Q: What does r2SCAN give for ZnCd3Mg2O6 (space group P2/m) (uniaxial strain ∥ [010]: -1%)?
A: The volume is 11.9 Å³/atom.

Q: What does PET-OMat-S (machine-learned potential) give for Ni5Co (space group Amm2)?
A: The volume is 10.8 Å³/atom.